Compound	Case	Method	Remark	Energy relative to its polar form at -2 V/nm [meV per 10-atom cell]	Energy relative to its polar form at -1 V/nm [meV per 10-atom cell]	Energy relative to its polar form at -0.4 V/nm [meV per 10-atom cell]	Energy relative to its polar form at 0 V/nm [meV per 10-atom cell]	Energy relative to its polar form at 0.4 V/nm [meV per 10-atom cell]	Energy relative to its polar form at 1 V/nm [meV per 10-atom cell]
CuInP2S6-type monolayer of CuBiP2Se6 at the transition state of uniform reversal with its dipole opposite to the polar form's	dipole-up polar phase, field D/ε0 applied out of plane, upward positive, no ionic relaxation	PBEsol	not checked against measurements	16.93	26.73	32.65	36.62	40.60	46.59